DFT results

Crystal & Space group & System & Functional & Remark & Result \\
\hline
zinc blende InP & F-43m & silicon on the phosphorus site, charge 0, spin 1/2, about Cs symmetry, nucleus: In with 1 Si at 2.55 Å and 3 P at 2.57 Å, 2.55 Å from the atom with the most spin & r2SCAN on HSE06 geometries & sensitive to the k-mesh; rough, as it's sensitive to the k-mesh; the isotropic part lacks core polarization; in a test radical the isotropic part was over 25% off the all-electron value & isotropic ¹¹⁵In hyperfine coupling a -55.5 MHz; axial ¹¹⁵In hyperfine coupling b (A∥ = a + 2b) -1.71 MHz \\
reaction Zr(C2H5)Cp2Cl* → ZrCp2Cl* + C2H5* on Al-terminated D023-ZrAl3(110) & - & - & rev-vdW-DF2 & this method puts whole depositions too far uphill & reaction energy (each species adsorbed separately) -0.71 eV \\